orthorhombic strontium beryllium arsenide Sr₂BeAs₂ (Cmc2₁) by r2SCAN meta-GGA => formation energy per atom -1.08 eV/atom
tetragonal titanium zirconium nitride Ti₂Zr₂N (P4/mmm) by optPBE-vdW => D(E) averaged from about 0.4 eV below to about 0.4 eV above EF 0.990 states/eV per atom
monoclinic InGa₃TeSeS₂ (Cm) by r2SCAN+D3(BJ) => directionally averaged hole effective mass (harmonic mean) 0.341 mₑ, maximum zone-centre vibrational frequency of the computational cell 333.9 cm⁻¹, energy of mixing ΔE_mix (reference states: Ga₄TeSeS₂ and In₄TeSeS₂, both in space group Cm) 21.43 meV/atom
SrNi2Si (Pmmn) by DFT (PBEsol) => D(E) averaged from about 0.2 eV below to about 0.2 eV above EF 0.417 states/eV per atom, Voigt–Reuss–Hill shear modulus 32.27 GPa, polycrystalline Young's modulus (Hill) 84.92 GPa, Hill-averaged Poisson ratio 0.316, polycrystalline longitudinal sound velocity 4.723 km/s, vt (polycrystal) 2.449 km/s